First-principles data

rhombohedral NaErS2 (R-3m, no. 166), T = 600 K
functional: DFT-r2SCAN
median free path (heat carriers): 9.2 nm
median speed (heat carriers): 2.3 km/s
median lifetime (heat carriers): 4.1 ps

tetragonal AgBiOS (P4/nmm, no. 129), hole transport
functional: r2SCAN with spin–orbit coupling
remark: The undoped crystal's own electrons and holes change the coefficient by 10 μV/K or more up to 10¹⁸ per cm³ at 600 K and up to 10¹⁹ at 900 K, and the second set's often at heavier doping and lower temperature too. Those values, of which some even have their sign reversed, hang on the gap, and on giving electrons and holes the same relaxation time. r2SCAN usually makes a gap too narrow. HSE06 gives these bands a gap of 1.12 eV
Seebeck coefficient at 600 K (doping 1e+18 per cm³): 665 μV/K
Seebeck coefficient at 600 K (doping 1e+19 per cm³): 488 μV/K
Seebeck coefficient at 600 K (doping 1e+20 per cm³): 294 μV/K
Seebeck coefficient at 600 K (doping 1e+21 per cm³): 126 μV/K